Ta(CH3) adsorbed on Si-terminated TaSi2(10-12) | rev-vdW-DF2 | nearest-neighbour Ta_ads–Si_surf distance: 2.56 Å | d_min(Ta_ads-Ta_surf): 3.15 Å | tantalum–carbon bond length in the adsorbate: 2.16 Å | length of the longest C-H bond within the adsorbed species: 1.11 Å